Simulation summary

Zr3Mg2 in R-3m
functional: GGA-PBEsol
bulk modulus B: 78 GPa

ZnCo in Pm-3m, No. 221
functional: GGA-PBEsol
bulk modulus B: 187 GPa

Co$_4$LuY$_3$ in Cm, No. 8
functional: GGA-PBEsol
bulk modulus B: 81 GPa

Cs$_2$SbO$_3$F in I4mm, No. 107
functional: PBEsol+D3
bulk modulus B: 58 GPa

RhPtW in I4mm, No. 107
functional: GGA-PBEsol
bulk modulus B: 292 GPa

AlHfSc$_2$N in P4/mmm, No. 123
functional: GGA-PBEsol
bulk modulus B: 132 GPa

LuRb$_3$Br$_4$Cl$_2$ in P-1, No. 2
functional: HISS
bulk modulus B: 13 GPa

Ga$_2$Ni$_3$Y in Cmmm, No. 65
functional: GGA-PBEsol
bulk modulus B: 143 GPa